DFT results

Formula; Space group; Method; Remark; Enthalpy of mixing ΔH_mix from the I-4 end members BeAl2Te4 and BeAl2Se4 [meV atom⁻¹]
BeAl2Te2Se2; P1; HSE06; doubtful: it includes the strain energy of another functional's geometry; 17.57